Sc3AlN4 [C2/m] / TPSS / calculated widest gap near the Fermi level 0.390 eV / calculated gap between filled and empty levels 0.390 eV
HfZr3O8 [Immm] / DFT-LDA / calculated widest gap near the Fermi level 3.498 eV / calculated gap between filled and empty levels 3.498 eV
Se3S [P3_1, trigonal], I incorporated on the S sublattice (IS), substituted fraction x = 1/9 / r2SCAN+D3(BJ) / calculated widest gap near the Fermi level 0.455 eV / calculated gap between filled and empty levels 0.455 eV
Mg4I3Br5, S incorporated on the I sublattice (SI) (site 2 of 3) in a sheet, doped with 16.7% sulfur / HSE06@PBE / calculated widest gap near the Fermi level 3.617 eV / calculated gap between filled and empty levels 1.466 eV / net spin moment of the cell 1 μB / largest spin moment on one atom 0.349 μB
LN-type zinc metatitanate, Al incorporated on the Zn sublattice (AlZn), doped with 25% aluminum / PBE+U / calculated widest gap near the Fermi level 2.736 eV / calculated gap between filled and empty levels 0.259 eV; vs experiment: undoped ZnTiO3 (R-3): band gap = 3.06 eV
GaAlAs2 [Cm, monoclinic], Zn incorporated on the Ga sublattice (ZnGa) (site 2 of 2), substituted fraction x = 1/9 / r2SCAN+rVV10 / calculated widest gap near the Fermi level 1.615 eV / calculated gap between filled and empty levels 0.000 eV
Hg2Zn3S5 [Cm, monoclinic], neutral Hg vacancy defect (VHg) (site 1 of 2), periodic cell with 30 atoms / GGA-PBEsol / calculated widest gap near the Fermi level 0.693 eV / calculated gap between filled and empty levels 0.000 eV
magnesium phosphide [Ia-3, cubic] / PBE0 / calculated widest gap near the Fermi level 2.890 eV / calculated gap between filled and empty levels 2.890 eV; vs experiment: band gap = 1.6 eV (approximate value)